Simulation summary

[DFT-PBE] Ga4SbAs3 [P-43m]: formation energy = -0.28 eV/atom